* reaction Al(C<sub>2</sub>H<sub>5</sub>)<sub>2</sub>* + ZrBr<sub>4</sub>* → Al(C<sub>2</sub>H<sub>5</sub>)<sub>2</sub>Br* + ZrBr<sub>3</sub>* on Al-terminated D023-ZrAl<sub>3</sub>(110): rev-vdW-DF2 (remark: a reactant or product has no intact minimum) r(Zr···Br) of the scissile bond in the transition structure 4.42 angstrom, length of the forming Al-Br bond in the transition state 3.14 angstrom, magnitude of the TS imaginary frequency with the slab atoms held fixed 42 1/cm, net adsorbate charge at the transition state from Bader analysis -1.77 e